DFT results

Task: estimate the r²SCAN result for MnMgC2O6 (R-3, rhombohedral) (remark: without LO-TO splitting).
Answer: highest Γ-point phonon frequency 1441 1/cm

Task: estimate the HSE12+SOC result for Sr3MgN (Pm-3m) (remark: without LO-TO splitting).
Answer: highest Γ-point phonon frequency 198 1/cm

Q: What does HSE give for NaPd2 (Fd-3m, cubic) (remark: without LO-TO splitting)?
A: The highest Γ-point phonon frequency is 269 1/cm.

Q: What does PET-OMat-S (machine-learned potential) give for Ca10CuAg (I4/mmm, tetragonal) ((110)-plane biaxial strain: +2.4%) (remark: without LO-TO splitting)?
A: The highest Γ-point phonon frequency is 173 1/cm.

Q: What does AM05 give for CaCdSe2 (R-3m) (remark: without LO-TO splitting)?
A: The highest Γ-point phonon frequency is 206 1/cm.

Q: What does GGA-PBEsol give for Cs2ZrCl6 (P-3m1, trigonal) (uniaxially strained by +0.5% along [1-100]) (remark: without LO-TO splitting)?
A: The highest Γ-point phonon frequency is 317 1/cm.

Q: What does GGA-PBEsol give for ZrTiSi (I4/mmm, tetragonal) (remark: without LO-TO splitting)?
A: The highest Γ-point phonon frequency is 345 1/cm.

Q: What does PET-MAD-S 1.6+D3(BJ) (machine-learned potential) give for CuGa2AsS2 (I-4m2, tetragonal) (uniaxially strained by +2% along [100]) (remark: without LO-TO splitting)?
A: The highest Γ-point phonon frequency is 336 1/cm.

Task: estimate the r²SCAN result for GaAl3As3Sb (P3m1, trigonal) ((0001)-plane biaxial strain: -1.2%) (remark: without LO-TO splitting).
Answer: highest Γ-point phonon frequency 384 1/cm

Task: estimate the r²SCAN result for KH3N3C3O3Cl (R3m, rhombohedral) (remark: without LO-TO splitting).
Answer: highest Γ-point phonon frequency 3349 1/cm

Q: What does PBEsol+D3 give for C3BrN (P2_1/m, monoclinic) (external pressure of 3 GPa) (remark: without LO-TO splitting)?
A: The highest Γ-point phonon frequency is 2276 1/cm.

Task: estimate the GGA-PBEsol result for MgZrN2 (R-3m, rhombohedral) (remark: without LO-TO splitting).
Answer: highest Γ-point phonon frequency 626 1/cm

Q: What does PET-OMat-S (machine-learned potential) give for InGa5AlSb7 (R3m) (remark: without LO-TO splitting)?
A: The highest Γ-point phonon frequency is 307 1/cm.

Task: estimate the HISS result for Co2N (Pnnm, orthorhombic) (remark: doubtful: it relaxed to a cell whose proportions differ from the given one's by over 8%; without LO-TO splitting).
Answer: highest Γ-point phonon frequency 635 1/cm

Task: estimate the GGA-PBEsol result for NbCo4Al (F-43m, cubic) (uniaxially strained by +0.75% along [001]) (remark: without LO-TO splitting).
Answer: highest Γ-point phonon frequency 406 1/cm

Task: estimate the PET-OMat-S+D3(BJ) (machine-learned potential) result for Ba6GeO8 (Fm-3m, cubic) (remark: without LO-TO splitting).
Answer: highest Γ-point phonon frequency 429 1/cm

Task: estimate the GGA-PBEsol result for half-Heusler TiPtGe (F-43m) (-0.75% uniaxial strain along [110]) (remark: without LO-TO splitting).
Answer: highest Γ-point phonon frequency 250 1/cm

Task: estimate the PET-MAD-S 1.6 (machine-learned potential) result for TiSnO4 (I41/amd) (remark: without LO-TO splitting).
Answer: highest Γ-point phonon frequency 899 1/cm

Task: estimate the GGA-PBEsol result for Ta3Be2 (P4/mbm, tetragonal) (remark: without LO-TO splitting).
Answer: highest Γ-point phonon frequency 676 1/cm

Q: What does PET-OMat-S+D3(BJ) (machine-learned potential) give for Mg2HgZn5Se8 (P3m1, trigonal) (remark: without LO-TO splitting)?
A: The highest Γ-point phonon frequency is 328 1/cm.

Q: What does HSE03 give for Ta4Re (R-3m, rhombohedral) (remark: without LO-TO splitting)?
A: The highest Γ-point phonon frequency is 196 1/cm.

Task: estimate the N12 result for ZrNi2Zn3 (P6/mmm) (remark: without LO-TO splitting).
Answer: highest Γ-point phonon frequency 336 1/cm

Q: What does MACE-MPA-0 (machine-learned potential) give for In4SbAsBi2 (I-4, tetragonal) (remark: without LO-TO splitting)?
A: The highest Γ-point phonon frequency is 185 1/cm.

Task: estimate the GGA-PBEsol result for SnPb4Ge5 (R3m, rhombohedral) (remark: without LO-TO splitting).
Answer: highest Γ-point phonon frequency 210 1/cm

Q: What does PBEsol+D4 give for Cs3TeO4F (P-43m, cubic) (remark: without LO-TO splitting)?
A: The highest Γ-point phonon frequency is 770 1/cm.

Q: What does r²SCAN+rVV10 give for CaSnI4 (C2/m, monoclinic) (remark: without LO-TO splitting)?
A: The highest Γ-point phonon frequency is 195 1/cm.

Task: estimate the HSE result for Ca2Au (Cmce) (+1% uniaxial strain along [100], other dimensions held) (remark: without LO-TO splitting).
Answer: highest Γ-point phonon frequency 171 1/cm

Task: estimate the DFT-LDA result for GeAs2Te4 (R-3m) (-3.6% uniaxial strain along [1-100]) (remark: without LO-TO splitting).
Answer: highest Γ-point phonon frequency 203 1/cm

Q: What does r²SCAN give for LiPd2Cu9 (P-3m1, trigonal) (remark: without LO-TO splitting)?
A: The highest Γ-point phonon frequency is 407 1/cm.

Q: What does HSE12 give for VFeF6 (R-3) (remark: without LO-TO splitting)?
A: The highest Γ-point phonon frequency is 664 1/cm.

Task: estimate the r²SCAN result for SrBe2P2 (P-3m1, trigonal) (remark: without LO-TO splitting).
Answer: highest Γ-point phonon frequency 528 1/cm

Q: What does SevenNet-0+D3(BJ) (machine-learned potential) give for Pb3SrNb2O9 (P-3m1) (remark: without LO-TO splitting)?
A: The highest Γ-point phonon frequency is 814 1/cm.